DFT results

- orthorhombic RhCoCuAl3 [Amm2], (010) facet, 8.3 Å slab: DFT (PBEsol) specific surface energy 1.68 J/m^2
- monoclinic HfO2 [P2_1/c], substitutional cadmium on the hafnium site (CdHf), x_Cd = 25%: DFT (LDA) computed largest eigenvalue gap in the neighborhood of the Fermi level 3.522 eV, computed E_LUMO − E_HOMO 0.000 eV [observed: undoped HfO2 (monoclinic, P21/c): band gap 6.0 eV (approximate)]
- monoclinic Ca3PdCu [P2_1/m], (010) facet, 4.2 Å slab: GAM (remark: doubtful: it includes the strain energy of another functional's geometry) specific surface energy 0.65 J/m^2
- trigonal Hf3Zr3C4N2 [P-3m1], substitutional sulfur on the nitrogen site (SN), site fraction 1/6: DFT (PBEsol) density of states within about 0.4 eV of the Fermi energy 0.198 states/eV per atom
- tetragonal HfFeGe [I4/mmm]: optB86b-vdW density of states within about 0.2 eV of the Fermi energy 0.606 states/eV per atom, electron spin polarization in an energy window around E_F -2.89 %, maximum local spin moment 2.017 μ_B
- monoclinic SnGe6STe6 [Cm], neutral interstitial oxygen (O_i), 42-atom simulation cell: DFT (r2SCAN) computed largest eigenvalue gap in the neighborhood of the Fermi level 0.412 eV, computed E_LUMO − E_HOMO 0.000 eV
- tetragonal Pb7SnS8 [P4/mmm], neutral sulfur antisite on the lead site (SPb) (site 4 of 4), 32-atom simulation cell: AM05 (remark: doubtful: the moment doesn't fit the electron count, so bands are partly filled on this k-mesh) cell spin magnetic moment 1.734 μ_B, maximum local spin moment 0.649 μ_B
- monoclinic BaFeCuGa5 [C2/m]: PET-OMat-S (machine-learned potential) E_f -0.23 eV atom⁻¹